When an extra Mo atom in amorphous Mo2C (relaxed from the largest voids, mean over sites) is calculated with RPBE on r²SCAN geometries (remark: the same calculation in r2SCAN missed its lab check; a learned potential made the glass; other atoms move most in some hops; single hops understate the barrier to diffusion), the lowest barrier for a single hop is 2.45 eV and the E_sol(TS) of the lowest-barrier hop, ref. bulk Mo is 3.35 eV.

When HfCl4 adsorbed on amorphous Si3N4 with 4.3 NH2 and 4.3 NH per 100 Å² of surface (surface cell area 1.16 nm², p = 10 Pa) is calculated with transition-state theory on r²SCAN+rVV10 (remark: not checked against measurements; one patch of a glass that a learned potential made; the slab has a lower form), the log10 of the equilibrium fractional coverage by the intact molecule at 250 °C, ignoring reactions is 0.0.

When a substitutional Ba impurity at the Zr site (Ba_Zr) in tetragonal ZrO2 is calculated with r²SCAN with HSE06 band edges (remark: a further charge may be stable), the max. stable charge state q is 0.00 e and the lowest charge state that is stable is -2 e.

When gaseous MoO2FCl (name: chlorofluorodioxomolybdenum) is calculated with binary-encounter-Bethe (BEB) theory on Hartree-Fock orbitals with an ωB97M-V threshold (remark: not checked against measurements; Hartree-Fock's electronic state may differ from DFT's), the 200 eV total electron ionisation (EI) cross-section is 8.11 Å², the 500 eV total electron ionisation (EI) cross-section is 5.12 Å² and the 1000 eV total electron ionisation (EI) cross-section is 3.20 Å².

When the transition state of the gas-phase reaction CoCp(CO)2 + SiCl(OSiH3)3 → CoCl(CO)2 + Si(OSiH3)3(cyclo[CHCHCHCHCH]) (triplet path; second reactant: a molecular model of a chloride; surface modeled: silica) is calculated with ωB97X-D3(BJ), the breaking cobalt–carbon bond distance is 2.17 Å, the MBO(Co–C) for the breaking bond is 1.33, the breaking silicon–chlorine bond distance is 2.60 Å, the MBO(Si–Cl) for the breaking bond is 0.34, the forming Co–Cl bond length is 2.39 Å and the Mayer bond index for the forming Co-Cl bond is 0.53.

When the gas-phase dissociative ionization e⁻ + 1,3-C4H6 → C2H3⁺ + C2H3 + 2 e⁻ (parent molecule: 1,3-butadiene) is calculated with CCSD(T)//ωB97X-D3(BJ), the E_th (thermochemical, 0 K) is 13.53 eV.

We ran optB88-vdW//rev-vdW-DF2 on CHNC* dissociation into HCN* and C* on Mo(111) (remark: the same calculation in rev-vdW-DF2 missed its lab check) and found that its forward barrier E_a,fwd, referenced to the adsorbed reactant is 0.99 eV.

When O vacancy in the vicinity of the a-InGaZn4O7/a-HfO2 interface (4.3 Å from interface 2 in a-HfO2, coordinated by 4 Hf) is calculated with hybrid DFT (HSE06) (remark: one site in one model; shallow levels aren't counted; a lower structure may be missing), the Fermi-level-independent charge state in the band gap of amorphous InGaZn4O7 is 2 e.

When an In atom (with a share of the trapped electrons; neighbours O at 2.14, 2.18, 2.22, 2.23 and 2.40 Å; nearest metal Ga at 3.06 Å; 1.94 Å from the defect) at an O vacancy (charge 0; the missing O was bonded to 2 In, 1 Ga and 1 Zn; nearest metals Ga at 1.5 Å, In at 1.9 Å, Zn at 2.0 Å, In at 2.6 Å and Ga at 3.0 Å) in amorphous In-Ga-Zn-O (In:Ga:Zn = 3:1:2) is calculated with DFT (r2SCAN) (remark: such values missed their lab check, which had only other elements; a learned potential made the glass), the ¹¹⁵In quadrupole coupling C_Q (eQV_zz/h) is 148 MHz and the EFG asymmetry parameter η is 0.29.

When the ligand transfer F* + HI → I* + HF, which hands I to a top Hf atom (originally bonded to 5 F and 3 O) on surface-fluorinated monoclinic HfO2(-111) (F coverage: 18.3 atoms/nm²) (cell area 1.31 nm²) is calculated with ωB97M-V//r²SCAN+rVV10 (remark: r2SCAN+rVV10 missed its lab check on barriers; a lower path may exist; the starting site has a lower form; the surface is metastable, as it has a lower form), the reaction barrier with respect to the adsorbed reactant is 0.95 eV, the energy of the transition state relative to the isolated reactants is 0.54 eV, the activation energy of the reverse reaction, measured from the adsorbed products is 0.34 eV and the overall activation barrier including product desorption (maximum energy increase from any state to a subsequent one) is 1.00 eV.

We ran ωB97M-V//ωB97X-D3(BJ) on the gas-phase dissociation Rh(iPr-amd)(CO)2⁺ → Rh(iPr-amd)(CO) + CO⁺ (iPr-amd: N,N'-diisopropylacetamidinato) (remark: not checked against measurements) and found that its dissociation energy D_0 is 9.23 eV.

We ran rev-vdW-DF2 on CO2 adsorbed on the Si-terminated Mo5Si3(110) surface and found that its smallest bond length between O of the adsorbate and Mo of the surface is 2.12 Å, its smallest bond length between C of the adsorbate and Si of the surface is 1.95 Å and its longest O–C bond in the adsorbed species is 1.42 Å.

When Bi on Ga's site in zinc-blende GaAs [F-43m] is calculated with DFT (r2SCAN), the no. of unpaired e⁻ (charge +2) is 0.0, the no. of unpaired e⁻ (charge +1) is 1, the no. of unpaired e⁻ (charge 0) is 0.0 and the on-site magnetic moment of Bi in the +1 charge state, integrated over the PAW sphere is 0.01 Bohr magnetons.

We ran r²SCAN+rVV10 on BaZrO3 perovskite ((001) film at +1% biaxial strain, space group Fmmm, pseudocubic axes a ≤ b) (remark: this method missed its lab check; its symmetry isn't settled; r2SCAN+rVV10 missed a lab check of how strain shifts anatase's soft mode) and found that its wavenumber of the soft transverse optical phonon polarised along a is 105 cm⁻¹, its soft-mode frequency along the b axis is 102 cm⁻¹, its soft-mode frequency (E ∥ c) is 110 cm⁻¹, its soft-mode dielectric strength normalised to the sum over all polar phonons (E ∥ a) is 0.59, its soft-mode fraction of the ionic dielectric tensor component ε_ion,bb is 0.61 and its Δε_soft/ε_ion along c is 0.48.

When an ordered substitutional alloy with C occupying 1/8 of the Si sites in Si [Fd-3m] (Si7C (P-43m), uncharged cell, stretched in the [111] direction with all other strains free to relax) is calculated with HSE06 on r²SCAN geometries (remark: not checked against measurements; earlier instabilities weren't tested), the estimated ideal tensile strength σ_ideal at the r2SCAN peak-stress strain is 20.4 GPa.

We ran DFT (r2SCAN) on an O atom (bonded to 3 In; 1.48 Å from the defect) at an O vacancy holding one H (charge +1; as H on metal; the missing O was bonded to 3 In; nearest metals In at 1.6 Å, In at 2.2 Å, In at 2.4 Å, In at 3.1 Å and In at 3.8 Å) in amorphous In2O3 (remark: such values missed their lab check; a learned potential made the glass; includes a lasting rearrangement of the glass) and found that its ¹⁷O NMR quadrupolar coupling parameter C_Q is 5.42 MHz and its EFG asymmetry parameter η is 0.50.

We ran DFT (r2SCAN) on the Ni vacancy on Al/Ni-terminated D513 Ni2Al3(01-11) (unreconstructed surface, lowest-energy termination) (remark: not checked against measurements; this ideal face wouldn't be stable in equilibrium) and found that its Vineyard hopping prefactor ν, [100] direction is 59 THz and its absolute value of the imaginary vibrational frequency at the transition state, along [100] is 3.2 THz.

We ran hybrid DFT (HSE06) on two H sitting in one O vacancy of amorphous In-Ga-Zn oxide having In:Ga:Zn = 10:1:1 (remark: a learned potential made the glass; not checked against measurements) and found that its SD over sites of the vacancy-filling reaction energy per H atom, H2 gas as source, charge 0 before and 0 after filling, E_F = E_CBM is 0.23 eV and its SD over sites of the vacancy-filling reaction energy per H atom, H2 gas as source, charge +2 before and 0 after filling, E_F = E_CBM is 0.36 eV.

We ran hybrid DFT (HSE06) on a gallium–nitrogen divacancy (V_Ga–V_N) in hexagonal GaN (charge +3, spin 3/2, about Cs symmetry, nucleus: Ga with 4 N at 1.93 to 1.95 Å, 1.93 Å from the atom with the most spin, mean of 2 alike) (remark: a state with opposed spins is lower; the ground state is unsure; the isotropic part lacks core polarization) and found that its ⁶⁹Ga principal hyperfine coupling constant (smallest in magnitude) is -36.9 MHz, its gallium-69 hyperfine parameter along the principal axis of second-strongest coupling is -37.1 MHz and its principal value of A(⁶⁹Ga) with the greatest magnitude is -38.3 MHz.

When an H atom (neighbours Ga at 1.62 Å (which has 3 O), Zn at 1.72 Å (3 O); nearest O at 2.67 and 2.68 Å) at an O vacancy holding one H (charge -1; as H on metal; the missing O was bonded to 1 In, 1 Ga and 2 Zn; nearest metals Ga at 1.9 Å, Zn at 2.0 Å, In at 2.2 Å, Zn at 2.7 Å and Ga at 3.5 Å) in amorphous InGaZnO4 of low density (5.53 g/cm³) is calculated with LAK on r²SCAN geometries (remark: such values missed their lab check, which had only other elements; a learned potential made the glass; it may ionize in a larger cell; metals trap two of the electrons, and in HSE06 such forms are almost never as stable as charge +1), the quadrupolar coupling C_Q(²H) is 0.087 MHz and the EFG asymmetry parameter η is 0.21.

We ran r²SCAN-D4/SMD//B3LYP-D4 on the Si(SiH3)(SnH3)(OH)-SiH3/OH⁻ etch reaction (SiGeSn cluster model, Si-Si bond breaking, aqueous) (associative pathway, 3 additional explicit waters, etchant concentration 1 mol/L) (remark: this method missed its lab check) and found that its activation free energy at 25 °C (largest rise from the reactants or any earlier minimum) is 52.8 kJ mol⁻¹ and its log10 of the Eyring rate constant per bond (s⁻¹) at 25 °C and 1 M etchant is 3.5.

We ran transition-state theory on optB88-vdW//r²SCAN+rVV10 on the reaction Mo(C6H6)2 → Mo(C6H6)* + C6H6 on model native oxide of Cu: Cu2O(100), bridging OH coverage 5.6 per nm² (surface cell area 1.43 nm², p = 10 Pa) (remark: r2SCAN+rVV10 missed its lab check on sticking probabilities; a higher saddle may lie on the way; a lower path may exist; a structure isn't fully relaxed; an unconfirmed saddle; its electronic state is in doubt; with estimated vibrations) and found that its log10 of the fraction of impinging molecules that react at 250 °C is -9.8.

When single Mg adatom on freestanding single-layer h-BN with an B-centred tetravacancy (central B and its three neighbours removed) is calculated with rev-vdW-DF2 on r²SCAN+rVV10 geometries (remark: not checked against measurements; assumes that the spin changes freely), the energy barrier for passing through the monolayer from the landing site is 1.01 eV.

We ran transition-state theory on HSE06-D3(BJ)//r²SCAN+rVV10 on the reaction F* + SiMe3(NMe2) → NMe2* + SiMe3F (SiMe3(NMe2) = (dimethylamino)trimethylsilane) on F-terminated amorphous Al2O3 (7.2 F nm⁻²) (surface cell area 1.11 nm², p = 10 Pa) (remark: r2SCAN+rVV10 missed its lab check on sticking probabilities; one patch of a glass that a learned potential made; other bonds change too; the slab has a lower form) and found that its activation energy of the reaction from the adsorbed state, from the local Arrhenius slope at 250 °C is 1.86 eV, its log10 of the rate constant from the adsorbed state in s⁻¹ at 250 °C is -4.6, its log10 of the backward rate constant (s⁻¹) at 250 °C is 6.9 and its log10 of the fraction of impinging molecules that react at 250 °C is -7.5.